Q: What does r2SCAN meta-GGA give for MgNiCu [Imma]?
A: The magnitude of e²qQ/h at the Ni site is 18.6 MHz, the highest ν_NQR(Ni) is 9.32 MHz, the Vzz(Cu) is -6.35 ×10²¹ V/m², the asymmetry parameter of the electric field gradient at Cu is 0.08, the magnitude of e²qQ/h at the Cu site is 33.8 MHz and the highest ν_NQR(Cu) is 16.9 MHz.

Q: What does r2SCAN meta-GGA give for V₂MoRh [P4/mmm]?
A: The magnitude of e²qQ/h at the Mo site is 3.69 MHz, the highest ν_NQR(Mo) is 1.11 MHz, the Vzz(Rh) is -7.18 ×10²¹ V/m² and the asymmetry parameter of the electric field gradient at Rh is 0.00.

Q: What does r2SCAN meta-GGA give for MgNi₂RhB [P4/mmm]?
A: The magnitude of e²qQ/h at the Ni site is 10.1 MHz, the highest ν_NQR(Ni) is 5.27 MHz, the Vzz(Rh) is -4.40 ×10²¹ V/m², the asymmetry parameter of the electric field gradient at Rh is 0.00, the Vzz(B) is -0.09 ×10²¹ V/m² and the asymmetry parameter of the electric field gradient at B is 0.00.

Q: What does r²SCAN+rVV10 give for NaLiHgBr₄ [Imma]?
A: The magnitude of e²qQ/h at the Li site is 0.031 MHz and the highest ν_NQR(Li) is 0.017 MHz.

Q: What does r²SCAN+rVV10 give for Sr2BiGaTe5 [Cmc21]?
A: The magnitude of e²qQ/h at the Ga site is 13.5 MHz and the highest ν_NQR(Ga) is 6.91 MHz.

Task: estimate the r²SCAN+rVV10 result for BiThTe [P4/nmm].
Answer: magnitude of e²qQ/h at the Th site 618 MHz, highest ν_NQR(Th) 185 MHz, Vzz(Te) -8.22 ×10²¹ V/m² and asymmetry parameter of the electric field gradient at Te 0.00

Q: What does r²SCAN+rVV10 give for C₁₂H₇Cl₄NO₂S [P-1]?
A: The magnitude of e²qQ/h at the S site is 7.30 MHz and the highest ν_NQR(S) is 3.66 MHz.

Task: estimate the r²SCAN+U result for Ba3CoNb2O9 [P-3m1].
Answer: magnitude of e²qQ/h at the Nb site 6.13 MHz and highest ν_NQR(Nb) 1.02 MHz

Task: estimate the r²SCAN+rVV10 result for KTl₂BiI₆ [R3].
Answer: magnitude of e²qQ/h at the Bi site 6.92 MHz and highest ν_NQR(Bi) 1.15 MHz

Q: What does r²SCAN+rVV10 give for K₂MgU₂Se₆ [C2/m]?
A: The magnitude of e²qQ/h at the Mg site is 1.58 MHz and the highest ν_NQR(Mg) is 0.470 MHz.

Q: What does r2SCAN meta-GGA give for MgGa₁₂Al₆ [R-3m]?
A: The magnitude of e²qQ/h at the Al site is 2.44 MHz and the highest ν_NQR(Al) is 0.706 MHz.

Task: estimate the r²SCAN+rVV10 result for Y₃Bi₂As [I4/mmm].
Answer: magnitude of e²qQ/h at the As site 36.7 MHz and highest ν_NQR(As) 18.4 MHz

Task: estimate the r2SCAN meta-GGA result for BaCuSn2 [Cmmm].
Answer: magnitude of e²qQ/h at the Cu site 8.53 MHz and highest ν_NQR(Cu) 4.34 MHz

Task: estimate the r2SCAN meta-GGA result for BaIn(BF₄)F₂ [P1].
Answer: magnitude of e²qQ/h at the In site 270 MHz, highest ν_NQR(In) 42.7 MHz, Vzz(B) -0.23 ×10²¹ V/m², asymmetry parameter of the electric field gradient at B 0.46, magnitude of e²qQ/h at the B site 0.223 MHz and highest ν_NQR(B) 0.116 MHz

Q: What does r2SCAN meta-GGA give for Li₂Ca₃BiO₆ [C2/m]?
A: The magnitude of e²qQ/h at the Bi site is 58.5 MHz and the highest ν_NQR(Bi) is 9.50 MHz.

Task: estimate the r2SCAN meta-GGA result for La₈PdZn₂ [C2/m].
Answer: magnitude of e²qQ/h at the Zn site 8.01 MHz and highest ν_NQR(Zn) 2.35 MHz

Q: What does r²SCAN+U+rVV10 give for RbVBr₃ [P6₃/mmc]?
A: The magnitude of e²qQ/h at the V site is 0.328 MHz, the highest ν_NQR(V) is 0.070 MHz, the Vzz(Br) is -12.4 ×10²¹ V/m², the asymmetry parameter of the electric field gradient at Br is 0.56, the magnitude of e²qQ/h at the Br site is 92.8 MHz and the highest ν_NQR(Br) is 48.8 MHz.

Task: estimate the r²SCAN+rVV10 result for C24H42Br2N2S2Si2 [P-1].
Answer: magnitude of e²qQ/h at the Br site 571 MHz and highest ν_NQR(Br) 286 MHz

Q: What does r2SCAN meta-GGA give for Mg₄AlSn [P4/mmm]?
A: The magnitude of e²qQ/h at the Al site is 3.51 MHz, the highest ν_NQR(Al) is 1.05 MHz, the Vzz(Sn) is 2.05 ×10²¹ V/m² and the asymmetry parameter of the electric field gradient at Sn is 0.00.

Task: estimate the r2SCAN meta-GGA result for CaPd5Ga2 [Immm].
Answer: magnitude of e²qQ/h at the Ga site 20.0 MHz and highest ν_NQR(Ga) 11.2 MHz

Task: estimate the r2SCAN meta-GGA result for Li4Al3Ge3O12Br [P-43n].
Answer: magnitude of e²qQ/h at the Al site 0.255 MHz, highest ν_NQR(Al) 0.077 MHz, Vzz(Ge) 0.67 ×10²¹ V/m², asymmetry parameter of the electric field gradient at Ge 0.00, magnitude of e²qQ/h at the Ge site 3.18 MHz and highest ν_NQR(Ge) 0.530 MHz

Task: estimate the r2SCAN meta-GGA result for Ca₂Lu₂Sn₂O [I4/mmm].
Answer: magnitude of e²qQ/h at the O site 0.462 MHz and highest ν_NQR(O) 0.139 MHz

Task: estimate the r2SCAN meta-GGA result for YAgSeS [Cmm2].
Answer: magnitude of e²qQ/h at the S site 7.89 MHz and highest ν_NQR(S) 4.05 MHz

Q: What does r²SCAN+U+rVV10 give for CsMnInBr₄ [P2₁/m]?
A: The magnitude of e²qQ/h at the Mn site is 13.6 MHz, the highest ν_NQR(Mn) is 3.75 MHz, the Vzz(In) is -3.75 ×10²¹ V/m², the asymmetry parameter of the electric field gradient at In is 0.92, the magnitude of e²qQ/h at the In site is 70.0 MHz and the highest ν_NQR(In) is 10.8 MHz.

Task: estimate the r2SCAN meta-GGA result for HfZr9Zn2 [P4/mmm].
Answer: magnitude of e²qQ/h at the Zn site 2.22 MHz and highest ν_NQR(Zn) 0.667 MHz

Q: What does r2SCAN meta-GGA give for Mg₃NiIn₃Ge₂ [P-62m]?
A: The magnitude of e²qQ/h at the Ni site is 10.6 MHz, the highest ν_NQR(Ni) is 5.32 MHz, the Vzz(In) is -6.23 ×10²¹ V/m², the asymmetry parameter of the electric field gradient at In is 0.79, the magnitude of e²qQ/h at the In site is 116 MHz and the highest ν_NQR(In) is 18.4 MHz.

Q: What does r2SCAN meta-GGA give for Mg₇Ga₂Al₂ [P-1]?
A: The magnitude of e²qQ/h at the Al site is 5.00 MHz and the highest ν_NQR(Al) is 1.44 MHz.

Task: estimate the r²SCAN+U result for NiTiWO6 [P-31c].
Answer: magnitude of e²qQ/h at the Ti site 8.61 MHz, highest ν_NQR(Ti) 1.85 MHz, Vzz(W) 12.3 ×10²¹ V/m², asymmetry parameter of the electric field gradient at W 0.00, Vzz(O) 3.43 ×10²¹ V/m² and asymmetry parameter of the electric field gradient at O 0.67

Q: What does r²SCAN+U give for RbNa2Fe3(P2O7)2Cl [C2/c]?
A: The magnitude of e²qQ/h at the Na site is 2.09 MHz, the highest ν_NQR(Na) is 1.07 MHz, the Vzz(Cl) is -7.15 ×10²¹ V/m², the asymmetry parameter of the electric field gradient at Cl is 0.21, the magnitude of e²qQ/h at the Cl site is 14.1 MHz and the highest ν_NQR(Cl) is 7.11 MHz.

Task: estimate the r²SCAN+rVV10 result for Zr2AsSe6 [C2/m].
Answer: magnitude of e²qQ/h at the As site 32.6 MHz and highest ν_NQR(As) 16.3 MHz

Q: What does r²SCAN+rVV10 give for SrCaSn₂P₂ [P4mm]?
A: The magnitude of e²qQ/h at the Ca site is 2.95 MHz and the highest ν_NQR(Ca) is 0.632 MHz.

Task: estimate the r²SCAN+rVV10 result for TlCaLaCl₆ [P-31c].
Answer: magnitude of e²qQ/h at the Cl site 5.83 MHz and highest ν_NQR(Cl) 2.95 MHz